Calculated properties

PBEsol ΔSCF on r2SCAN+rVV10 geometries run on Ir(111), with a quarter layer of O in fcc hollows (2×2), Cl atom (in Cl3Si; bonded to Si; one of 2 alike) of reacted SiCl4 (split into Cl3Si (on Ir and O) and Cl (on Ir)), coverage 0.98 per nm² (remark: not checked against measurements; other products may be lower) finished: core-level Cl 2p3/2 binding-energy shift (relative to Cl bonded to Si in gaseous SiCl4, after adding the adsorbate-free surface's work function) = -1.62 eV
HSE06 on r2SCAN geometries run on low-density amorphous InGaZnO4 (5.53 g/cm³), In atom (bonded to 5 O at 2.03 to 2.22 Å), defect-free, melt-quenched sample 1 (remark: such values missed their lab check, which had only other elements; a learned potential made the glass) finished: quadrupole coupling C_Q of ¹¹⁵In = 238 MHz